Calculations on rutile titanium dioxide with mBJ yield a theoretical smallest valence-to-conduction band gap at the same k-point of 2.746 eV. As measured, TiO2 (P42/mnm) has a smallest direct gap of 3.2 eV (rutile). Calculations on the rubidium cesium copper bromide RbCsCuBr4 (space group I-4m2, no. 119) with r²SCAN yield a maximum spin magnetic moment on a single atom of 0.480 μB.